Calculated properties

r²SCAN+rVV10 predicts that the (102) surface of Al2SbAs (space group I-42d) has a surface energy of 0.8 J/m2.
r2SCAN meta-GGA gives NaNpO4 (space group Cmmm) a magnetic moment of 0.0 μB/atom.
r²SCAN+U gives MnFe3O5 (space group Cmcm, #63) a gain of the lowest order found, collinear or not, over the try's own of 5.5 meV per magnetic atom, a gain of a non-collinear order with the crystal held of 6.2 meV per magnetic atom, an angle between the nearest spins that lie on no one line of 142 °, a gain of a non-collinear order over the lowest collinear one of 5.5 meV per magnetic atom, a gain of a non-coplanar order over the lowest flat or collinear one of 0.0 meV per magnetic atom and a lead of the lowest order, collinear or not, over parallel spins of 117 meV per magnetic atom.
r²SCAN+U predicts that KNiPO4 (space group Pna21) has a largest atomic moment of 1.69 μB, a magnetisation of 0.00 T and a lead of parallel spins over the best other order of -6 meV per magnetic atom.
r2SCAN meta-GGA predicts that Mg2Ru2O7 (space group I4_122, #98) has a formation energy of -1.7 eV/atom.
r²SCAN+rVV10 predicts that Hg2CdS3 (space group Cc, #9) has a density of 6.64 g/cm³, an energy above competing phases of 32 meV/atom and a cohesive energy of 2.40 eV/atom.
r2SCAN meta-GGA predicts that rock-salt CeO has a formation energy of -3.1 eV/atom.
r²SCAN+U gives ZrV3O9 (space group Cc) (remark: the magnetic order is undecided) a largest atomic moment of 0.58 μB, a magnetisation of 0.05 T and a lead of parallel spins over the best other order of 0.0 meV per magnetic atom.